Computed values

| Crystal | Space group | Case | Theory | Remark | E(pair) − E(isolated defects) [eV] |
|---|---|---|---|---|---|
| Ag11AuSn4 | Pm | close pair | r²SCAN+D3(BJ) | doubtful: it includes the strain energy of another functional's geometry | 0.047 |
| Y3CuSnSeS6 | P1 | middle pair | PET-MAD-S 1.6 (machine-learned potential) | - | -0.023 |
| Nb9Pd25Ge2 | C2 | far pair | optB88-vdW | doubtful: it includes the strain energy of another functional's geometry | 0.876 |
| Ga5SnP2As2Sb2 | P1 | close pair | DFT-r2SCAN | doubtful | -0.203 |
| Ti4Al7Ge | C2 | middle pair | PET-OMAD-S (machine-learned potential) | - | 0.072 |
| Ga6Al3As5TeSb3 | P31m | middle pair | SCAN+rVV10 | doubtful: it includes the strain energy of another functional's geometry | -0.013 |
| Ir4NbSn7 | Amm2 | middle pair | DFT-PBEsol | doubtful | 0.204 |
| Ta5MoIr6 | Cm | middle pair | DFT-r2SCAN | doubtful: the reference from which the result counts may be unsound | 0.067 |
| Mg11AuZn2Ga2 | P1 | middle pair | DFT-HSE06 | doubtful: it includes the strain energy of another functional's geometry | -0.146 |
| Cd2Al7GeAs8S2 | Cm | far pair | TM | doubtful: it includes the strain energy of another functional's geometry | 0.022 |
| Ca7Mg2SN5 | P1 | close pair | r²SCAN+D3(BJ) | doubtful: the reference from which the result counts may be unsound | 0.841 |
| Zn8CdSe9 | Cm | middle pair | SevenNet-0 (machine-learned potential) | - | -0.043 |
| Pd8ON15 | P1 | middle pair | DFT-r2SCAN | - | -0.059 |
| AlGe9Si2 | P1 | close pair | DFT-r2SCAN | doubtful | 0.262 |
| Ag9Ga2Sn16 | I4mm | middle pair | AM05 | doubtful: it includes the strain energy of another functional's geometry | -0.200 |
| Sr3Ca5LuAs6 | P31m | middle pair | PET-OMat-S+D3(BJ) (machine-learned potential) | - | 0.583 |
| Sc6WSi7 | C2/c | far pair | SevenNet-l3i5 (machine-learned potential) | - | -0.234 |
| Al4GaB7P12 | P3m1 | middle pair | PET-MAD-S 1.6 (machine-learned potential) | - | -0.548 |
| Rh4LiSn7 | P1 | middle pair | DFT-HSE06 | doubtful: it includes the strain energy of another functional's geometry | 0.107 |
| Cu5SbAs2Se8 | P1 | middle pair | PET-OMAD-S (machine-learned potential) | - | -0.831 |
| Ag4Bi2Sb2TeSe7 | P1 | close pair | TPSSh | doubtful: it includes the strain energy of another functional's geometry | 0.067 |
| Y7ScSi8 | C2/m | far pair | DFT-HSE06 | doubtful: it includes the strain energy of another functional's geometry | -0.004 |
| Pb6SnPTe6 | P1 | close pair | DFT-PBEsol | doubtful | 0.136 |
| La8Sb2Se5S | Cm | far pair | optPBE-vdW | doubtful: it includes the strain energy of another functional's geometry | 0.032 |